Calculated properties

DD-PBE0 on HSE06 geometries run on alpha-alumina, (Ge_Al–La_Al) defect complex, charge 0, spin 1/2, about C1 symmetry, nucleus: La with 9 O at 2.14 to 2.88 Å, part of the defect, 3.31 Å from the atom with the most spin (remark: this charge is never the stable one) finished: N↑ − N↓ in the atom's Voronoi cell = 0.000 electrons
HSE06 run on monoclinic ZrO2 (space group P21/c), Cl on O's site next to Nb on Zr's site, charge +1, spin 1/2, on the O site with 3 Zr at a mean 2.09 Å, about C1 symmetry, nucleus: Cl with 1 Nb at 2.37 Å, 2 Zr at 2.45 to 2.62 Å and 3 O at 2.63 to 2.70 Å, part of the defect, 2.37 Å from the atom with the most spin finished: N↑ − N↓ in the atom's Voronoi cell = 0.023 electrons, integrated s spin density inside the atomic PAW sphere = -0.001 electrons, site-projected net spin of p character (PAW sphere) = -0.003 electrons, integrated d spin density inside the atomic PAW sphere = 0.006 electrons
r2SCAN on HSE06 geometries run on diamond (carbon), (Si_C–V_C) defect complex, charge +1, spin 1/2, about C2h symmetry, nucleus: Si with 6 C at 1.98 to 2.00 Å, part of the defect, 1.98 Å from the atom with the most spin finished: N↑ − N↓ in the atom's Voronoi cell = 0.010 electrons
r2SCAN on HSE06 geometries run on 4H-silicon carbide, (Al_Si–C_Si) defect complex, 4H polytype, charge 0, spin 1/2, on the quasi-cubic site of Si and the quasi-cubic site of Si, about C1 symmetry, nucleus: C with 4 C at 1.59 to 1.68 Å, part of the defect, 1.59 Å from the atom with the most spin finished: N↑ − N↓ in the atom's Voronoi cell = -0.004 electrons
PBEsol on HSE06 geometries run on HfZrO4 (space group Pc), Ta on Hf's site next to Y on Hf's site, polar orthorhombic phase, Hf and Zr in alternate (001) planes, charge +1, spin 1/2, about C1 symmetry, nucleus: Y with 7 O at 2.15 to 2.42 Å, part of the defect, 4.64 Å from the atom with the most spin (remark: a lower, rearranged state exists) finished: N↑ − N↓ in the atom's Voronoi cell = 0.004 electrons
PBEsol on HSE06 geometries run on diamond cubic silicon (space group Fd-3m), (Au_Si–Fe_i) defect complex, charge -1, spin 2, about Cs symmetry, nucleus: Si with 4 Si at 2.36 Å, 6.05 Å from the atom with the most spin, mean of 2 alike (remark: the ground state is unsure; another electronic state than HSE06's; not a gapped ground state in this method) finished: N↑ − N↓ in the atom's Voronoi cell = 0.016 electrons
HSE06 run on hafnium oxide (space group Pca21), (Ta_Hf–Y_Hf) defect complex, charge +1, spin 1/2, about C1 symmetry, nucleus: Hf with 7 O at 2.03 to 2.28 Å, 4.53 Å from the atom with the most spin (remark: the electron may be partly the host's own) finished: N↑ − N↓ in the atom's Voronoi cell = 0.002 electrons, site-projected net spin of p character (PAW sphere) = 0.001 electrons, integrated d spin density inside the atomic PAW sphere = -0.001 electrons
r2SCAN on HSE06 geometries run on A-type lanthanum oxide, (Hf_La–V_La) defect complex, charge -3, spin 1/2, about C1 symmetry, nucleus: Hf with 5 O at 1.99 to 2.13 Å, part of the defect, 4.05 Å from the atom with the most spin (remark: not fully relaxed; probably depends on the cell's size) finished: N↑ − N↓ in the atom's Voronoi cell = 0.012 electrons
HSE06 run on cassiterite (tin dioxide), Ni_Sn defect, charge +1, spin 1/2, about C2v symmetry, nucleus: Sn with 6 O at 2.06 to 2.09 Å, 4.89 Å from the atom with the most spin, mean of 4 alike finished: N↑ − N↓ in the atom's Voronoi cell = 0.000 electrons
HSE06 run on β-Si3N4 (space group P63/m), Si on N's site next to Ti on Si's site, charge 0, spin 1/2, on the N site with 3 Si at a mean 1.73 Å, about Cs symmetry, nucleus: Si with 4 N at 1.71 to 1.75 Å, 3.62 Å from the atom with the most spin, mean of 2 alike finished: N↑ − N↓ in the atom's Voronoi cell = 0.002 electrons, integrated s spin density inside the atomic PAW sphere = 0.001 electrons, site-projected net spin of p character (PAW sphere) = 0.001 electrons
DD-PBE0 on HSE06 geometries run on wurtzite AlN (space group P63mc), Mo on Al's site, charge +1, spin 1, about C3v symmetry, nucleus: Mo with 4 N at 1.96 to 2.06 Å, part of the defect and with the most spin finished: N↑ − N↓ in the atom's Voronoi cell = 1.560 electrons
PBEsol on HSE06 geometries run on zinc-blende SiGe, Cd_Si defect, an ordered alloy, charge -1, spin 1/2, about Cs symmetry, nucleus: Ge with 3 Si at 2.37 to 2.38 Å and 1 Cd at 2.63 Å, with the most spin (remark: sensitive to the k-mesh) finished: N↑ − N↓ in the atom's Voronoi cell = 0.189 electrons
PBEsol on HSE06 geometries run on sinoite (disilicon dinitride oxide), Ni_Si defect, charge -2, spin 1, about C1 symmetry, nucleus: Si with 1 O at 1.64 Å and 3 N at 1.65 to 1.76 Å, 3.16 Å from the atom with the most spin finished: N↑ − N↓ in the atom's Voronoi cell = 0.007 electrons
PBEsol on HSE06 geometries run on zircon-type ZrSiO4, (N_O–P_Si) defect complex, charge -1, spin 1/2, about C1 symmetry, nucleus: P with 3 O at 1.55 to 1.57 Å and 1 N at 1.56 Å, part of the defect, 3.68 Å from the atom with the most spin (remark: this charge is never the stable one) finished: N↑ − N↓ in the atom's Voronoi cell = 0.008 electrons
DD-PBE0 on HSE06 geometries run on zinc-blende gallium arsenide, (Be_Ga–O_As) defect complex, charge -1, spin 1/2, about Cs symmetry, nucleus: As with 4 Ga at 2.46 Å, 6.21 Å from the atom with the most spin, mean of 2 alike (remark: this charge is never the stable one) finished: N↑ − N↓ in the atom's Voronoi cell = 0.017 electrons
PBEsol on HSE06 geometries run on hafnium silicate (space group I41/amd), (Si_Hf–V_O) defect complex, charge +1, spin 1/2, about Cs symmetry, nucleus: Si with 3 O at 1.62 to 1.63 Å, with the most spin (remark: this charge is never the stable one) finished: N↑ − N↓ in the atom's Voronoi cell = 0.551 electrons
DD-PBE0 on HSE06 geometries run on zinc-blende GaP (space group F-43m), P on Ga's site, charge +1, spin 1/2, about C3v symmetry, nucleus: P with 1 P at 2.25 Å and 3 Ga at 2.39 to 2.43 Å, 3.92 Å from the atom with the most spin, mean of 3 alike finished: N↑ − N↓ in the atom's Voronoi cell = 0.063 electrons
r2SCAN on HSE06 geometries run on antiferrodistortive strontium titanate, Ag_Ti defect, charge -2, spin 1/2, about Ci symmetry, nucleus: Ti with 6 O at 1.84 to 2.01 Å, 3.89 Å from the atom with the most spin, mean of 2 alike (remark: some of the distortion may be the host's own) finished: N↑ − N↓ in the atom's Voronoi cell = 0.023 electrons
r2SCAN on HSE06 geometries run on beta-gallium oxide, (Sn_Ga–O_i) defect complex, charge 0, spin 1/2, on the Ga site with 6 O at a mean 2.00 Å, about C1 symmetry, nucleus: Sn with 7 O at 2.04 to 2.20 Å, part of the defect, 2.2 Å from the atom with the most spin (remark: this charge is never the stable one) finished: N↑ − N↓ in the atom's Voronoi cell = -0.008 electrons
r2SCAN on HSE06 geometries run on diamond-cubic germanium, Cu_Ge defect, at the measured lattice, charge 0, spin 1/2, about Cs symmetry, nucleus: Ge with 4 Ge at 2.45 to 2.47 Å, 6.12 Å from the atom with the most spin, mean of 4 alike (remark: probably depends on the cell's size; sensitive to the k-mesh) finished: N↑ − N↓ in the atom's Voronoi cell = 0.016 electrons
r2SCAN on HSE06 geometries run on wurtzite GaN (space group P63mc), Mn on Ga's site next to Sc on Ga's site, charge +1, spin 3/2, about Cs symmetry, nucleus: Mn with 4 N at 1.85 to 1.96 Å, part of the defect and with the most spin finished: N↑ − N↓ in the atom's Voronoi cell = 2.851 electrons
DD-PBE0 on HSE06 geometries run on cubic yttrium oxide (space group Ia-3), Cu_Y defect, charge 0, spin 1, on the Y site with 6 O at a mean 2.28 Å, about S6 symmetry, nucleus: Cu with 6 O at 2.13 Å, part of the defect and with the most spin finished: N↑ − N↓ in the atom's Voronoi cell = 0.992 electrons